Computed values

r2SCAN+rVV10 predicts that P21/c HfO$_2$ with 6.25% of the cations replaced by Mg and 6.25% by W (stress-free, one quasi-random Hf28Mg2W2O64 cell) has a mean net Bader charge of Mg of 1.77 e, a mean net Bader charge of Hf of 2.72 e, a mean net Bader charge of W of 3.14 e and a mean net Bader charge of O of -1.34 e.